With PET-OMat-S (machine-learned potential), we obtain for K2PdZn2Cl8 (space group C2/m, monoclinic) (remark: without LO-TO splitting) a highest zone-center phonon of 359 cm-1.
With GAM, we obtain for Cs2UO4 (space group I4/mmm) (remark: without LO-TO splitting) a highest zone-center phonon of 658 cm-1.